DFT results

ordered InP₀.₂Sb₀.₈ [Cmmm], under 2 GPa pressure | r2SCAN meta-GGA | a-axis lattice constant: 5.629 Å | b-axis length: 23.37 Å | c-axis length: 4.001 Å | density ρ: 6.891 g/cm3 | average distance from each atom to its closest neighbor: 2.953 Å | shortest Sb–neighbor distance in the first coordination shell: 3.010 Å
MnTi₂CrZr₂ [Cmcm] | DFT (PBEsol) | a-axis lattice constant: 5.544 Å | b-axis length: 8.338 Å | c-axis length: 8.371 Å | density ρ: 6.611 g/cm3 | average distance from each atom to its closest neighbor: 2.575 Å
MnCrV₆ [Cmmm] | PET-OMat-S (machine-learned potential) | V/N: 13 Å³/atom
HgAg₂SiS₄ [Pmn2₁] | WC | mh* (harmonic average over directions): 0.818 m0
Ge₅Si₄C [Imm2], +1% biaxial (001) strain at constant perpendicular cell length | WC | D(E) averaged from about 0.2 eV below to about 0.2 eV above EF: 0.095 states/eV per atom
Al₅GaP₅N [P3m1] | MS1 | formation enthalpy: -0.6 eV/atom
GaNi₂BiO₆ [R3], (112̄0) plane strained biaxially by -1.2% | MACE-MPA-0 (machine-learned potential) | strain energy Es: 2.960 meV atom⁻¹ | direction-averaged in-plane stress σip (positive for tension): -3.553 GPa
NaLaCa₂Se₄ [Cmmm] | PBEsol+D3 (remark: doubtful: it includes the strain energy of another functional's geometry) | formation enthalpy: -2.0 eV/atom
S [P21/c], at 8 GPa | HSE06+D3(BJ) | calculated band-gap energy: 2.8 eV [experiment: S (Fddd) at ambient pressure: band gap = 2.65 eV (direct)]
Nb2Si3C5 [I-4m2], -3.6% biaxial strain in the (001) plane, other dimensions held | TM | D(E) averaged from about 0.2 eV below to about 0.2 eV above EF: 0.253 states/eV per atom
Ga₂SbNAs₂ [P3m1], at the lattice parameters of Ga₂AlNAs₂ | HSE06 hybrid DFT | D(E) averaged from about 0.4 eV below to about 0.4 eV above EF: 0.286 states/eV per atom
ordered Mg₀.₅Zn₀.₅O [C2/m], under 4 GPa pressure | DFT (PBEsol) | electron effective mass: 0.28 m0